Calculated properties

| Crystal | Space group | Case | Functional | Remark | Result |
|---|---|---|---|---|---|
| Ta₂N | P3̄m1, No. 164 | freestanding 1.87 nm thick membrane with (011̄1) surface orientation, made, 24 atomic layers thick, Ta surface and N subsurface layers on each side, 0.18 Å apart before relaxation | r²SCAN | - | relaxed interlayer distance between layers 1 and 2 from the top (negative because their order is reversed) -0.117 Å; relaxed d_2,3 (top layer = 1) 0.355 Å; relaxed d_3,4 (top layer = 1) 1.975 Å |
| bare (110)-oriented molybdenum surface | - | Si atom (bonded to O and 3 C) of intact adsorbed SiMe3(OH), surface concentration Γ = 0.89 nm⁻² | PBEsol ΔSCF on r2SCAN+rVV10 geometries | its lab check passed, but had no case like this; the hole is probably overscreened in this small cell | binding energy of the Si 2p3/2 photoemission line (zero at the Fermi level, calibrated using one measured line) 101.49 eV |
| HCOO on Cp-precovered Ru(101̄5) (1.8 Cp/nm²) | - | surface cell area 1.69 nm² | optB88-vdW//rev-vdW-DF2 | the same calculation in rev-vdW-DF2 missed its lab check on clean surfaces; the clean surface's cell may differ in width | adsorption energy difference from the bare surface (positive if weaker) -0.17 eV |
| F-passivated 2×1 Si(100) surface with each dimer atom capped by a single F | - | one impact of a neutral 50 eV Ar atom, incident 75° off normal, on a line 1.24 Å from F 1.5 Å above the top and 0.74 Å from F 1.5 Å above the top, slab at 0 K, depth measured down from the highest host atom, negative above it | r2SCAN molecular dynamics | one trajectory, not a mean | kinetic energy of the impinging particle at a simulation time of 0.8 fs 50.02 eV; kinetic energy of the impinging particle at a simulation time of 5 fs 49.97 eV; kinetic energy of the impinging particle at a simulation time of 9.2 fs 49.80 eV; kinetic energy of the impinging particle at a simulation time of 13.4 fs 49.56 eV; kinetic energy of the impinging particle at a simulation time of 17.6 fs 49.57 eV; kinetic energy of the impinging particle at a simulation time of 21.8 fs 49.77 eV |
| P21/c Hf₀.₅Zr₀.₅O₂ with N substituting on 3.12% of anion sites, charge-balanced by O vacancies at 1.56% site concentration | - | film constrained in plane to the (111) net of the polar phase, biaxially strained by 0%, own lowest-energy orientation, alloy modeled by one Hf₁₆Zr₁₆O₆₁N₂ SQS | r2SCAN+rVV10 | the monoclinic phase is strongly distorted | average Born effective charge of Hf 5.20 e; average Born effective charge of Zr 5.28 e; average Born effective charge of O -2.64 e; average Born effective charge of N -3.16 e |
| NbSi₂ | P6₂22, No. 180 | Cᵢ migration, at the energy maximum along the (001) in-plane migration path, 2 Si and 1 Nb around C | r²SCAN | - | ħω of C (softer of two modes perpendicular to the path, fixed host) 50 meV; higher C vibrational frequency ħω normal to the jump path in a rigid host lattice 100 meV |
| metathesis reaction MoO₂(CH₃)Cl + Al(CH₃)₃ → MoO₂(CH₃)₂ + Al(CH₃)₂Cl in the gas phase | - | - | CCSD(T)//ωB97X-D3(BJ) | not checked against measurements; the saddle lies below the separated products; part of the path wasn't followed, so the barrier may be higher; its basis overbinds saddles with such heavy atoms, so the barrier is probably too low | enthalpy of the singlet transition state relative to the separated reactants at 298 K -44.1 kJ mol⁻¹ |
| P in-diffusion at the Si-terminated (021) surface of C49-TiSi₂ | - | axes a < c < b, 1.2 P atoms/nm², from its most stable site on the surface to that up to 2.37 Å deep | BEEF-vdW + harmonic transition-state theory on rescaled rev-vdW-DF2 geometries and vibrations | not checked against measurements; the real surface would probably be partly covered by its own adatoms; the saddle leads to a state with a displaced host atom | common logarithm of the first-order rate constant (s⁻¹) at 200 °C -28.8; common logarithm of the first-order rate constant (s⁻¹) at 300 °C -21.7; common logarithm of the first-order rate constant (s⁻¹) at 400 °C -16.7 |